Computed values

CdZn2S3 (space group P3m1), +0.8% biaxial strain in the (11-20) plane by GLLB-SC → hole mass (harmonic mean over directions) 0.539 m_e
rhombohedral ordered In0.2Al0.8N (space group R-3m) by PET-MAD-S 1.6+D3(BJ) (machine-learned potential) → volume 9.0 Å³ per atom
monoclinic Na2ScSbTe4 (space group P2/m) by DD-r2SCANH → calculated band gap 1.59 eV
tetragonal Mn5Al (space group P4/mmm) by r²SCAN (remark: doubtful) → energy of formation -0.01 eV per atom